Simulation summary

Calculations on an In atom (bonded to 6 O at 2.10 to 2.26 Å) in low-density amorphous InGaZnO4 (5.24 g/cm³) (sample 3, generated by quenching, no defect introduced) with r2SCAN with semicore states (remark: such values missed their lab check, which had only other elements; a learned potential made the glass; the sign means little, as η is near 1) yield a quadrupole coupling C_Q of ¹¹⁵In of -168 MHz.